Computed values

Calculations on an O atom (bonded to 2 In and 1 Ga at 1.84 to 2.14 Å) in amorphous InGaZnO4 (cooled at 270 K/ps) (defect-free, quenched sample 5) with HSE06 on r²SCAN geometries (remark: such values missed their lab check; a learned potential made the glass) yield a NQCC C_Q for ¹⁷O of 6.35 MHz.